formula  space group  system  method  result  lab value
CaNi4Zn  P-6m2  -  r2SCAN  volumetric mass density 6.79 g cm⁻³; energy above the convex hull of competing phases -1 meV atom⁻¹; cohesive energy Ec 3.86 eV per atom; electronic DOS g(EF) 0.96 per eV per atom  -
HfTi₂Ge (hafnium titanium germanide)  Cmcm  (010) slab  r2SCAN+rVV10  electron work function 3.1 eV  -
TlAgO₂ (thallium silver oxide)  R3̄m  -  HSE06  calculated minimum direct energy gap 0.78 eV  -
YMnCo₃B (yttrium manganese cobalt boride)  P6/mmm  -  r2SCAN  volumetric mass density 7.09 g cm⁻³; energy above the convex hull of competing phases 57 meV atom⁻¹; cohesive energy Ec 4.88 eV per atom; electronic DOS g(EF) 0.61 per eV per atom  -
Be₃₅MoO₃₆ (beryllium molybdenum oxide)  P3m1  -  r2SCAN  formation energy per atom -2.8 eV per atom  -
La5RuTe4  I4/m  (001) surface  r2SCAN+rVV10  E_surf 0.6 J/m2  -
Pt₁₁AlGe₂₄ (platinum aluminum germanide)  P2/m  -  r2SCAN  bulk elastic modulus 119 GPa  -
Na₂Ni₃O₅ (sodium nickel oxide)  P1̄  -  r2SCAN+U  formation energy per atom -1.3 eV per atom  -
K₃NaSn₃Se₈ (potassium sodium tin selenide)  P4/nbm  -  HSE06  calculated minimum direct energy gap 2.40 eV  -
Cu₃SbSe₄  Pmn2₁  -  r2SCAN  volumetric mass density 5.77 g cm⁻³; energy above the convex hull of competing phases 10 meV atom⁻¹; cohesive energy Ec 3.26 eV per atom; electronic DOS g(EF) 0.25 per eV per atom  Cu3SbSe4 (I-42m): density 6 g/cm³ (298 K, pycnometric)
LaNiAs (lanthanum nickel arsenide)  P6₃/mmc  -  HSE06 with spin-orbit coupling  calculated bandgap energy 0.0 eV  -
intermetallic GdPt₂In₅Sn₂  I4/mmm  -  r2SCAN  volumetric mass density 9.76 g cm⁻³; energy above the convex hull of competing phases 35 meV atom⁻¹; cohesive energy Ec 3.92 eV per atom; electronic DOS g(EF) 0.34 per eV per atom  -